Computed values

PBEsol ΔSCF on r2SCAN+rVV10 geometries run on amorphous SiO2 with 4.1 OH groups/nm², N atom (bonded to 2 C and Hf; one of 3 alike) of intact adsorbed Hf(NEtMe)4, areal coverage of 0.69 per square nanometer (remark: not checked against measurements; one small patch, and a learned potential made the glass; the surface is metastable, as it has a lower form; at best metastable, as a reacted form is lower) finished: N 1s core-level shift relative to N bonded to 2 C and one Hf in gas-phase Hf(NEtMe)4 = 0.22 eV
PBEsol ΔSCF on r2SCAN+rVV10 geometries run on hydroxylated monoclinic HfO2(-111) surface (2.3 terminal OH/nm², 2.3 bridging OH/nm²), N atom (in C8H20HfN2; bonded to 2 C and Hf) of the adsorbed product of the step O-H* + O-Hf(NEt2)3* → (O)2Hf(NEt2)2* + HNEt2 (earlier: Hf(NEt2)4 binds at O-H and loses NEt2 as HNEt2), areal coverage of 0.76 per square nanometer (remark: not checked against measurements; the product may have lower forms) finished: core-level N 1s binding-energy shift (relative to N bonded to 2 C and Hf in gaseous Hf(NEt2)4) = -0.11 eV
r2SCAN ΔSCF run on β-Si3N4, vacancy–Al defect pair (V_N–Al_Si), charge 0, on the N site with 3 Si at 1.73 Å, atom: N with 2 Si at 1.69 to 1.70 Å and 1 Al at 1.81 Å, 1.8 Å from the defect (remark: such values missed their lab check) finished: N 1s core-level shift relative to the same site in the perfect crystal = -0.73 eV, N 1s core-level shift with respect to the site-averaged pristine bulk value = -0.63 eV, initial-state N 1s binding-energy shift with respect to the corresponding site in the pristine crystal = -0.70 eV, final-state contribution to the N 1s core-level shift relative to the same site in the perfect crystal = -0.03 eV
HSE06 ΔSCF on r2SCAN+rVV10 geometries run on OH- and H-passivated Si(100)-2×1 (one of each per dimer, OH lining one side of the row and H the other), N atom (in C2H6N; bonded to 2 C, and to Si of the surface) of reacted Sn(NMe2)4 (split into C6H19N3Sn (with H from the slab, on Si) and C2H6N (on Si)), areal coverage of 0.85 per square nanometer (remark: not checked against measurements; other products may be lower) finished: ΔEB(N 1s) vs. gas-phase Sn[N(CH3)2]4 (N bonded to 2 C and Sn) = -0.43 eV
PBEsol ΔSCF on r2SCAN+rVV10 geometries run on amorphous Al2O3 with 7.2 OH per nm², N atom (bonded to 2 N) of intact adsorbed benzotriazole, coverage 0.90 per nm² (remark: not checked against measurements; one small patch, and a learned potential made the glass; the surface is metastable, as it has a lower form) finished: core-level N 1s binding-energy shift (relative to N bonded to 2 N in gaseous benzotriazole) = -0.07 eV
PBEsol ΔSCF on r2SCAN+rVV10 geometries run on pristine Co(0001), N atom (bonded to 2 C and Si, and to Co of the surface; one of 2 alike) of intact adsorbed SiMe2(NMe2)2, areal coverage of 1.19 per square nanometer (remark: not checked against measurements; the hole is probably overscreened in this small cell) finished: N 1s core-electron binding energy shift (ΔCEBE) from N attached to 2 C and one Si in an isolated SiMe2(NMe2)2 molecule after adding the work function of the surface without adsorbate = 0.87 eV
r2SCAN ΔSCF run on Si2N2O (Cmc21), H–F defect pair (H_i–F_O), charge -2, atom: N with 3 Si at 1.69 to 1.90 Å, 2.4 Å from the defect (remark: such values missed their lab check) finished: N 1s XPS chemical shift relative to the defect-free host = -2.34 eV, initial-state contribution to the N 1s core-level shift relative to the perfect crystal = -2.15 eV, final-state contribution to the N 1s core-level shift relative to the perfect crystal = -0.19 eV
r2SCAN ΔSCF run on amorphous HfO2 between TiN(001) electrodes with 5.2 more O per nm², N atom (bonded to 5 Ti at 2.05 to 2.17 Å; 3.5 Å from the defect's centre; in the electrode's outer plane) at Al on Hf's site (3.1 Å into the amorphous HfO2 from the electrode's outer plane) in a stack (remark: atoms' shifts narrowly missed their lab check; one small model of the interface; the stack has a lower, rebuilt form; includes a wider rearrangement of the stack) finished: N 1s core-level shift (CLS) referenced to the same atom in the defect-free cell = -0.17 eV
PBEsol ΔSCF on r2SCAN+rVV10 geometries run on bare Rh(111), N atom (bonded to 3 C, and to Rh of the surface) of intact adsorbed NMe3, coverage 1.01 per nm² (remark: not checked against measurements) finished: core-level N 1s binding-energy shift (relative to N bonded to 3 C in gaseous NMe3, after adding the adsorbate-free surface's work function) = 0.54 eV
PBEsol ΔSCF on r2SCAN geometries run on cubic BN, H–C defect pair (H_i–C_B), charge 0, atom: N with 1 C at 1.48 Å and 3 B at 1.53 to 1.60 Å, 1.5 Å from the defect (remark: such values missed their lab check) finished: N 1s XPS chemical shift relative to the defect-free host = 0.91 eV
PBEsol ΔSCF on HSE06 geometries run on Al2O3 layer on the (0001) surface of GaN, N atom (bonded to 3 Ga at 1.91 to 2.00 Å and 1 Al at 1.92 Å; 2.4 Å from the defect's centre; 0.7 Å into the GaN from the interface at the N face (000-1) of GaN) at interstitial H (charge -1; 2.2 Å into the GaN from the interface at the N face (000-1) of GaN) in a stack (remark: atoms' shifts narrowly missed their lab check; one small model of the interface; the glass has partly ordered) finished: shift in the nitrogen 1s core-electron binding energy from its mean inside the pristine GaN = -0.81 eV, N 1s binding energy shift due to initial-state effects, relative to the line averaged over the GaN interior before the defect is introduced = -0.91 eV, contribution of final-state effects to the nitrogen 1s XPS peak shift from the mean position inside the GaN without the defect = 0.10 eV
HSE06 ΔSCF run on Si3N4 layer on the (1-100) surface of GaN, N atom (bonded to 3 Si at 1.76 to 1.80 Å; 1.8 Å into the amorphous Si3N4 from the interface) in a stack (remark: atoms' shifts narrowly missed their lab check; one small model of the interface; includes this model's interface dipole) finished: ΔBE(N 1s) vs. the GaN interior mean = -0.45 eV
HSE06 ΔSCF on r2SCAN geometries run on wurtzite AlN (P63mc), Mg on Al's site next to interstitial H, charge 0, atom: N with 3 Al at 1.84 to 1.85 Å and 1 Mg at 2.01 Å, 2.0 Å from the defect (remark: such values missed their lab check) finished: N 1s XPS chemical shift relative to the defect-free host = -0.67 eV
HSE06 ΔSCF on r2SCAN geometries run on GaN, F–Al defect pair (F_N–Al_Ga), charge +2, atom: N with 1 Al at 1.85 Å and 3 Ga at 1.96 to 1.98 Å, 1.8 Å from the defect (remark: such values missed their lab check) finished: N 1s XPS chemical shift relative to the defect-free host = 0.74 eV
PBEsol ΔSCF on r2SCAN+rVV10 geometries run on 0.25 ML O(fcc)/Ir(111)-(2×2), N atom (bonded to H and 2 C, and to Ir of the surface) of intact adsorbed pyrrole, areal coverage of 0.98 per square nanometer (remark: not checked against measurements; a bond of the surface opens) finished: core-level N 1s binding-energy shift (relative to N bonded to H and 2 C in gaseous pyrrole, after adding the adsorbate-free surface's work function) = -0.89 eV
PBEsol ΔSCF on r2SCAN+rVV10 geometries run on bare Ru(0001), N atom (bonded to 2 N, and to Ru of the surface) of intact adsorbed benzotriazole, coverage 0.99 per nm² (remark: not checked against measurements) finished: core-level N 1s binding-energy shift (relative to N bonded to 2 N in gaseous benzotriazole, after adding the adsorbate-free surface's work function) = -1.65 eV
PBEsol ΔSCF on r2SCAN+rVV10 geometries run on pristine W(110), N atom (in C2H6N; bonded to 2 C, and to 2 W of the surface) of the adsorbed product of the step Hf(NMe2)4 → Hf(NMe2)3* + NMe2*, areal coverage of 0.88 per square nanometer (remark: not checked against measurements; the product may have lower forms) finished: ΔBE(N 1s) vs. N bonded to 2 C and Hf in Hf(NMe2)4(g) after adding Φ of the adsorbate-free surface = 0.62 eV
RPBE ΔSCF on r2SCAN+rVV10 geometries run on Si-terminated bare CoSi2(111) surface (outermost trilayer Si-Co-Si), N atom (bonded to 2 C and Ta; N-C 1.46 Å, N-Ta 2.04 Å; one of 3 alike) of intact adsorbed Ta(NMe2)5, areal coverage of 0.91 per square nanometer (remark: not checked against measurements; at best metastable, as a reacted form is lower; the hole is probably overscreened in this small cell) finished: core-level N 1s binding-energy shift (relative to N bonded to 2 C and Ta in gaseous Ta(NMe2)5, 1.44, 1.45 and 2.03 Å from its heavy neighbours, after adding the adsorbate-free surface's work function) = 0.56 eV
PBEsol ΔSCF on HSE06 geometries run on Si3N4 on the polar faces of Al0.25Ga0.75N, N atom (bonded to 3 Si at 1.71 to 1.80 Å; 0.0 Å from the defect's centre; 3.2 Å into the amorphous Si3N4 from the interface at the metal face (0001) of Al0.25Ga0.75N) at an N dangling bond (backed by two Si) (charge -1; 3.2 Å into the amorphous Si3N4 from the interface at the metal face (0001) of Al0.25Ga0.75N) in a stack (remark: atoms' shifts narrowly missed their lab check; one small model of the interface; the defect has rebonded away from its first site; includes this model's interface dipole) finished: shift in the nitrogen 1s core-electron binding energy from its mean inside the pristine Al0.25Ga0.75N = -0.72 eV, N 1s binding energy shift due to initial-state effects, relative to the line averaged over the Al0.25Ga0.75N interior before the defect is introduced = -1.44 eV, contribution of final-state effects to the nitrogen 1s XPS peak shift from the mean position inside the Al0.25Ga0.75N without the defect = 0.72 eV
PBEsol ΔSCF on r2SCAN+rVV10 geometries run on clean NiSi(010) surface (indexed in Pnma with b as the shortest axis), N atom (in C3H10AlN; bonded to 3 C and Al) of reacted AlH3(NMe3) (split into C3H11AlN (on Ni and Si) and H (on Si)), areal coverage of 0.89 per square nanometer (remark: not checked against measurements; the thin slab distorts; the surface is metastable, as it has a lower form; other products may be lower; the hole is probably overscreened in this small cell) finished: core-level N 1s binding-energy shift (relative to N bonded to 3 C and Al in gaseous AlH3(NMe3), after adding the adsorbate-free surface's work function) = -0.50 eV
r2SCAN ΔSCF on r2SCAN+rVV10 geometries run on monoclinic ZrO2(-111) hydroxylated to 4.5 bridged OH groups/nm², N atom (in C4H13N2OZr; bonded to 2 C and Zr) of the adsorbed product of the step O-Zr(NMe2)3* + H2O → O-Zr(NMe2)2(OH)* + HNMe2 (earlier: Zr(NMe2)4 binds at O-H and loses NMe2 as HNMe2), areal coverage of 0.75 per square nanometer (remark: not checked against measurements; the product may have lower forms) finished: N 1s XPS chemical shift referenced to nitrogen bonded to 2 C and Zr in gaseous tetrakis(dimethylamido)zirconium(IV) = -0.48 eV, initial-state contribution to the N 1s core-level shift relative to N bonded to 2 C and Zr in gas-phase Zr(NMe2)4 = 0.33 eV, final-state (screening) part of the N 1s shift (relative to N bonded to 2 C and Zr in gaseous Zr(NMe2)4) = -0.81 eV
PBEsol ΔSCF on HSE06+D3(BJ) geometries run on h-BN on monolayer MoS2, N atom (bonded to 3 B at 1.44 Å; 5.1 Å into the h-BN from the interface) in a stack (remark: atoms' shifts narrowly missed their lab check; one small model of the interface) finished: core-level N 1s binding-energy shift (relative to the mean line inside the h-BN) = 0.00 eV, initial-state part of the N 1s shift (relative to the mean line inside the h-BN) = 0.00 eV, final-state (screening) part of the N 1s shift (relative to the mean line inside the h-BN) = 0.00 eV